Computed values

[MS-B86bl] cubic ZrPd2Mg [Fm-3m]: atomic volume = 17.4 A^3/atom
[HSE06 hybrid DFT] orthorhombic Nb4Mo3Pt [Pmmm]: atomic volume = 16.5 A^3/atom
[HSEsol] cubic InYAuAg [F-43m] (remark: doubtful): average Fermi velocity = 9.113 10⁵ m/s
[r2SCAN+D3(BJ)] 1T-HfS2 [P-3m1] (remark: doubtful: two programs disagree under rev-vdW-DF2): lattice thermal conductivity κL along c at 300 K = 2.974 W/m-K
[r2SCAN+D3(BJ)] Pt2S2SeTe [Pm], +0.75% shear strain between [010] and [100]: average DOS within approximately ±0.2 eV of the Fermi level = 0.176 states/eV per atom, energy difference ΔE with respect to the unstrained lattice = 0.139 meV/atom, shearing stress = 0.272 GPa
[r2SCAN+D3(BJ)] rhombohedral In3Te4 [R-3m], +1% (0001) biaxial strain: atomic volume = 31.3 A^3/atom
[SOGGA11] cubic Ag3PS4 [P-43m], +0.5% (111) biaxial strain (remark: without LO-TO splitting): top zone-centre optical mode = 437 cm^-1
[r2SCAN+D3(BJ)-ATM] tetragonal Y2SiMoO8 [I-4], +2.4% (001) biaxial strain: energy difference ΔE with respect to the unstrained lattice = 13.34 meV/atom, direction-averaged in-plane stress σip (positive for tension) = 7.399 GPa
[PET-OMAD-S (machine-learned potential)] RuPdSi [F-43m]: longitudinal sound speed in the polycrystalline material = 5.785 km s⁻¹, vt (polycrystal) = 2.677 km s⁻¹, Debye temperature ΘD from the average sound velocity = 367.8 K
[MACE-MPA-0 (machine-learned potential)] tetragonal LaNiN [P42/mmc]: modulus of rigidity (Hill average) = 37.98 GPa, polycrystalline Young's modulus (Hill) = 102.2 GPa, elastic stiffness coefficient c11 = 219.2 GPa, elastic stiffness coefficient c12 = 74.80 GPa, elastic stiffness coefficient c13 = 60.94 GPa, elastic stiffness coefficient c33 = 171.2 GPa
[DFT (PBEsol)] trigonal NaGaPH [P3m1]: ΔHf = -0.35 eV atom⁻¹
[optB86b-vdW] RbAgC2 [P4/mmm]: calculated E_gap = 2.49 eV